Computed values

| crystal | symmetry | system | method | remark | result |
|---|---|---|---|---|---|
| amorphous InGaZnO_x (In/Ga/Zn molar ratio 2/1/2) | - | In atom (neighbours O at 2.10, 2.12, 2.13, 2.20, 2.21 and 2.60 Å; nearest metal Ga at 2.92 Å; 4.95 Å from the defect) at an O vacancy (charge +1; the missing O was bonded to 1 In, 1 Ga and 1 Zn; nearest metals Ga at 1.9 Å, Zn at 2.1 Å, Zn at 2.6 Å, In at 3.0 Å and Ga at 3.7 Å) | HSE06 on r²SCAN geometries | not checked against measurements; a learned potential made the glass; this method's Ga and In couplings were 30 to 70% too small in two measured radicals; the isotropic part lacks core polarization; this form is never the stable one in HSE06 | isotropic ¹¹⁵In hyperfine coupling 99.0 MHz; principal ¹¹⁵In hyperfine value (smallest in size) 93.0 MHz; principal ¹¹⁵In hyperfine value (middle in size) 93.0 MHz; principal ¹¹⁵In hyperfine value (largest in size) 112 MHz |
| MoF* dissociation to Mo* and F* on the Si-terminated (112) surface of tetragonal MoSi$_2$ | - | - | RPBE//rev-vdW-DF2 | this method puts whole depositions too far uphill | reaction energy (each species adsorbed separately) 0.11 eV |
| cubic SrTiO$_3$ | Pm$\bar{3}$m | Mo$_\text{i}$, under the most favourable growth conditions for the dopant, Δμ_Mo = 0 eV relative to the elemental phase | r²SCAN with HSE06 band edges | a lower state may be missing; not checked against measurements | formation energy with Fermi level at valence band top (charge +5) -6.78 eV; formation energy with Fermi level at valence band top (charge +4) -4.54 eV; formation energy with Fermi level at valence band top (charge +3) -1.99 eV; formation energy with Fermi level at valence band top (charge +2) 0.50 eV; formation energy with Fermi level at valence band top (charge +1) 3.19 eV |
| hydroxylated monoclinic ZrO2(-111), with 4.5 bridging OH per nm² | - | surface Zr atom (bonded to 6 O, and to O of the adsorbate; 1.7 Å below the adsorbate-free surface's top heavy atom) beside reacted CF3COOH (split into C2F3O2 (on Zr) and H (on O)), coverage 0.75 per nm² | PBEsol ΔSCF on r²SCAN+rVV10 geometries | its lab check passed, but had no case like this; its calibration, in a metal, may not carry over; other products may be lower; less sure for a transition metal in a compound | core-level Zr 3d5/2 binding energy (from the vacuum level of the adsorbate-free surface, calibrated to one measured line) 185.98 eV |